Task: estimate the r2SCAN meta-GGA result for KBa2IO6 (Fm-3m).
Answer: net magnetization 0.00 Bohr magnetons per atom

Task: estimate the r2SCAN meta-GGA result for ThFe4Al8 (I4/mmm, tetragonal).
Answer: net magnetization 0.00 Bohr magnetons per atom